DFT results

largely disordered Ni3Hf deposited on amorphous HfO2, interfacial oxygen 4.5 nm⁻²
functional: DFT (r2SCAN)
remark: a learned potential made the glass; this method failed its lab check
effective metal work function: 4.032 eV

crystalline MoTi deposited on amorphous Al2O3, interfacial oxygen 2 nm⁻²
functional: DFT (r2SCAN)
remark: a learned potential made the glass; this method failed its lab check
effective metal work function: 4.132 eV

crystalline TaW on amorphous Al2O3 with 4.5 O/nm² between them
functional: DFT (r2SCAN)
remark: a learned potential made the glass; this method failed its lab check
effective metal work function: 4.056 eV

largely disordered RhZr deposited on amorphous HfO2
functional: DFT (r2SCAN)
remark: a learned potential made the glass; this method failed its lab check
effective metal work function: 3.806 eV

crystalline NbC deposited on amorphous HfSiO4, interfacial oxygen 7 nm⁻²
functional: DFT (r2SCAN)
remark: a learned potential made the glass; this method failed its lab check
effective metal work function: 4.434 eV

TlSi deposited on amorphous Al2O3
functional: DFT (r2SCAN)
remark: a learned potential made the glass; this method failed a lab check: effective work function on HfO₂
effective metal work function: 4.094 eV

largely disordered ScV deposited on amorphous HfO2, interfacial oxygen 2 nm⁻²
functional: DFT (r2SCAN)
remark: a learned potential made the glass; this method failed its lab check
effective metal work function: 3.291 eV

crystalline Ir3Ni deposited on amorphous HfO2, interfacial oxygen 7 nm⁻²
functional: DFT (r2SCAN)
remark: a learned potential made the glass; this method failed its lab check
effective metal work function: 5.972 eV